HSE06 hybrid DFT gives a (100)-oriented CaRuCuSi2 surface (I-4m2) (slab thickness = 9.9 Å) a theoretical band gap of 0.00 eV. HSE06 hybrid DFT gives a (0001)-oriented MnPt3Sb8 surface (R-3) (slab thickness = 11.1 Å) (remark: not the ground state) a theoretical band gap of 0.00 eV. HSE12 predicts that Zr3Pd4P2As2 (I-42m) has a theoretical band gap of 0.86 eV. DFT-LDA predicts that Mg3Y3Hg3Tl2In (Imm2) has a theoretical band gap of 0.00 eV. HISS gives a (11-20)-oriented Cs2K2HgSb2 surface (R-3m) (slab thickness = 12.2 Å) a theoretical band gap of 1.22 eV. When bulk CaC12 (simple cubic) is measured, the band gap is 0 eV (a metal, no gap). HSE06+D3(BJ) gives a sheet of CaC12 (P6/mmm) (2-layer slab) a theoretical band gap of 0.00 eV. HSE06 hybrid DFT predicts that a (010)-oriented CoCuInBi surface (Pmc2_1) (slab thickness = 5.5 Å) has a theoretical band gap of 0.00 eV. HSE06 hybrid DFT predicts that the (100) surface of CaFeO3 (Pnma) (5.3 Å film) has a theoretical band gap of 1.65 eV. DFT (PBEsol) gives the (10-10) surface of Zn3Se2Te (P63mc) (10.6 Å film) a theoretical band gap of 1.23 eV. LC-ωPBE predicts that Au2CuAgS8 (P2) has a theoretical band gap of 5.32 eV. SG4 predicts that the (11-20) surface of CaYS2 (P63/mmc) (9.7 Å film) has a theoretical band gap of 0.00 eV. GW (G₀W₀@HSE06) gives Rb2MgIBr3 (C2/m) a theoretical band gap of 5.83 eV. DD-r²SCANH predicts that MgCdZn4S6 (Cm) has a theoretical band gap of 3.87 eV. HSE06 hybrid DFT gives the (001) surface of Ge2Si3 (C2/c) (6.2 Å film, hydrogen-capped) a theoretical band gap of 2.73 eV. HSEsol predicts that YScRh2Te2 (P-4m2) has a theoretical band gap of 0.97 eV. HSE06 hybrid DFT gives Mo3PtSe3STe4 (Cm) a theoretical band gap of 0.00 eV. TPSSh gives LiFeHf2O6 (R3) a theoretical band gap of 2.61 eV. BEEF-vdW gives a (100)-oriented NaAcPb2S4 surface (I4/mmm) (slab thickness = 8.9 Å) a theoretical band gap of 1.28 eV. HISS predicts that HfZr2N3 (P2_1/m) has a theoretical band gap of 0.00 eV. HSE06 hybrid DFT gives a (001)-oriented Zr2In surface (C2/m) (slab thickness = 20.7 Å) a theoretical band gap of 0.00 eV. DFT (PBEsol) gives a (11-20) film of KTl (approx. thickness 11 Å, In instead of the outermost Tl) a theoretical band gap of 0.00 eV. HSE06 hybrid DFT predicts that MgSO4 (I-4) has a theoretical band gap of 7.42 eV. HSE06 hybrid DFT gives the (100) surface of Co2Zn2Ga (P4/mbm) (5.9 Å film) a theoretical band gap of 0.00 eV. rVV10 gives a sheet of SnTeS4 (C2/m) (1 layer) a theoretical band gap of 0.79 eV. HSE06 hybrid DFT gives the (100) surface of La2Zn2In (P4/mbm) (14.4 Å film) a theoretical band gap of 0.00 eV. HSE06 hybrid DFT gives AgSbSe3 (C2/m) a theoretical band gap of 0.00 eV. vdW-DF-cx predicts that BaAl2Ge2 (I4/mmm) has a theoretical band gap of 0.00 eV. DFT-LDA gives NaLaSe2 (R-3m) a theoretical band gap of 1.93 eV. mBJ gives Ag2CdSnTe3Se (Cm) a theoretical band gap of 0.48 eV. rev-vdW-DF2 predicts that a sheet of InGaSSe2 (R3m) (2-layer slab) has a theoretical band gap of 0.00 eV. In experiments on bulk CsAuBr3 (I4/mmm), the band gap is 1.6 eV. HSE06@PBE gives the (100) surface of tetragonal CsAuBr3 perovskite (I4/mmm) (11.5 Å film) a theoretical band gap of 1.61 eV. HSE06 hybrid DFT gives ordered Rb0.5K0.5N2 (C2/m) a theoretical band gap of 0.00 eV.